First-principles data

According to GFN1-xTB (tight binding), rhombohedral PbSi₂N₄ (space group R3m) has a polycrystalline shear modulus in the Voigt-Reuss-Hill approximation of 113.5 GPa, a Young's modulus E in the Hill approximation of 274.8 GPa, a second-order elastic constant C11 of 328.4 GPa, a second-order elastic constant C12 of 86.46 GPa, a second-order elastic constant C13 of 82.71 GPa and a second-order elastic constant C33 of 268.8 GPa.

At the r2SCAN+D3(BJ) level, a sheet of Sb4SSe3Te2 (space group Cm) (1 layer) shows a mean nearest-neighbour (NN) spacing of 2.839 Å, a vertical height h between the lowest and highest atoms of 7.002 Å, an a of 4.075 Å and a b lattice parameter of 7.060 Å.

At the optB88-vdW level, Nb_Ta in hexagonal TaWO₄ (space group P-6m2) (1 in 4) (remark: doubtful: it includes the strain energy of another functional's geometry) shows a ΔE_sub of 0.10 eV.

At the DFT (LDA) level, a (010)-oriented surface of orthorhombic Hf₃CoPd₂Ge₃ (space group Amm2) (17.7 Å film) shows an electronic density of states near the Fermi level (within about 0.2 eV) of 0.535 states/eV per atom.

According to DFT-PBE, orthorhombic K₂ReI₃Cl₃ (space group Fmm2) has an avg. NN distance (Cl) of 2.367 Å.

At the EAM (force field) level, a (100)-oriented surface of monoclinic NiCu₂ (space group C2/m) (7.6 Å film) shows an E_surf of 2.59 J/m^2.

According to DFT-PBE, neutral V_Ag in β-AgMgSb (space group P4/nmm) (24-atom cell) has an average displacement of first-nearest-neighbor atoms away from the defect site of 0.006 Å and a maximum displacement of a host atom from its unrelaxed position of 0.142 Å.

At the vdW-DF-C09 level, hcp Ir (space group P6₃/mmc) shows an electronic density of states near the Fermi level (within about 0.2 eV) of 1.206 states/eV per atom and an average Fermi velocity of 5.197 10⁵ m/s.